Calculated properties

crystal; space group; system; theory; remark; result
4H-SiC(0001), with one H on each top Si atom; -; reaction Si-H* + RuO4 → Si-(RuO4·H)*, 0.98 nm² cell; r2SCAN+rVV10; "this method missed its lab check on barriers; on the hexagonally stacked one of this polytype's two terraces"; "reaction barrier from the adsorbed state 0.50 eV; transition-state energy relative to the separated reactants 0.22 eV"
the aqueous half-reaction [Co(C2H6O7P2)(H2O)4]⁺ + e⁻ ⇌ [Co(C2H6O7P2)(H2O)4]; -; ligand, in any protonation state: 1-hydroxyethane-1,1-diphosphonate; PBE0-D3(BJ)/SMD//B3LYP-D4 with no outer waters and a literature proton hydration energy; "the same calculation in ωB97M-V/SMD missed its lab check; the method's mean absolute error on like measurements is 0.38 V"; standard-state reduction potential referenced to SHE 2.08 V
hexagonal tungsten carbide (WC); P-6m2; Cu dopant on a C site; r2SCAN; not checked against measurements; solution energy of Cu relative to bulk Cu and diamond 6.56 eV
unsaturated Ge bond with Ge_2Si back-bonds near the SiO2/Si0.25Ge0.75(001) interface, Si0.25Ge0.75 being strain-free; -; 0.5 Å into the Si0.25Ge0.75 from interface 2, total charge +1, reaction: Ge-H + H in a bond of the channel → bare Ge + H2; r2SCAN + transition-state theory with a kT/h prefactor; "one path at one site in one model; the same calculation in HSE06 missed its lab check"; "lg(kf/s⁻¹), ZPE-corrected, at 125 °C -2.4; lg(kf/s⁻¹), ZPE-corrected, at 400 °C 4.1; common logarithm of the zero-point-corrected back-reaction rate in s⁻¹ at 125 °C 6.8; common logarithm of the zero-point-corrected back-reaction rate in s⁻¹ at 400 °C 9.5"
cubic BAs; F-43m; 30° Shockley partial, Burgers vector 1/6⟨112⟩, line along ⟨110⟩, glide plane (111), core structure: shuffle set, without the glide set's core column, dipole array with cores 16 Å apart; r2SCAN; not checked against measurements; "θ_min at the B core 102 deg; max. bond angle, B dislocation core 119 deg; minimum relative change in atomic Voronoi volume at the B core, relative to bulk -4.7 %; most positive relative deviation of an atom's Voronoi cell volume from its bulk value at the B core 28.8 %"
SiH adsorbed on the Si-terminated CoSi2(111) surface; -; -; r2SCAN+rVV10//rev-vdW-DF2; the same calculation in rev-vdW-DF2 missed its lab check; reaction energy of formation from gaseous SiH4 and gaseous H2 -1.00 eV
the reaction Ru(C6H6)(tmm)* + O* → Ru(C6H6)* + CH2C(CH2)CH2O* on Ru(0001); -; tmm: trimethylenemethane; harmonic transition-state theory on optB88-vdW//rev-vdW-DF2; "the same calculation in rev-vdW-DF2 missed its lab check on barriers; only an estimate, as no saddle converged"; "200 °C forward rate constant per site at unit coverages, log10(k/s⁻¹) 5.7; 300 °C forward rate constant per site at unit coverages, log10(k/s⁻¹) 6.8; 400 °C forward rate constant per site at unit coverages, log10(k/s⁻¹) 7.6; lg(k_rev/s⁻¹) at 300 °C, site-normalised, unit coverages -6.1"
h-BN; -; B monovacancy, at the measured lattice, charge -3, atom: B with 4 N at 1.50 to 1.66 Å, 2.9 Å from the defect; PBEsol ΔSCF on r2SCAN geometries; such values missed their lab check, which had only other elements; B 1s core-electron binding energy shift (ΔCEBE) relative to the pristine lattice -2.46 eV